| formula | symmetry | system | functional | result |
|---|---|---|---|---|
| Pt₂Te(101̄0) surface | P6₃/mmc | 13.5-Å-thick slab | r2SCAN+SOC | WF 4.88 eV |
| RbCl₂(100) surface | I4/mmm | 4.5-Å-thick slab | PBEsol | surface energy γ 0.20 J m⁻² |